Computed values

(001) monazite-type SrSeO4 surface, d_slab = 6.9 Å by mBEEF -> electron affinity 3.41 eV
ScTeI [Pmmn], 2D sheet, N = 2 layers by HISS -> calculated smallest direct gap 1.868 eV, hole mass (harmonic mean over directions) 0.269 m_e